Calculated properties

compound, symmetry, functional, result
orthorhombic SrMg2MoN4, "Pmn21, #31", r2SCAN, bulk modulus divided by modulus of rigidity 2.38; speed of sound (longitudinal) 6.32 km/s; shear wave velocity 3.28 km/s; average acoustic velocity 3.67 km/s; Debye temperature 447 K; glass limit of κ_lat 1.2 W/(m·K)
hexagonal La3TeO6Cl3, "P63/m, #176", r2SCAN, electric field gradient (EFG) Vzz at lanthanum nuclei -4.28 ×10²¹ V/m²; electric field gradient asymmetry η at the lanthanum nucleus 0.44; abs(CQ) for La 21.3 MHz; maximum lanthanum nuclear quadrupole resonance (NQR) frequency 4.48 MHz; electric field gradient (EFG) Vzz at tellurium nuclei -7.72 ×10²¹ V/m²; electric field gradient asymmetry η at the tellurium nucleus 0.00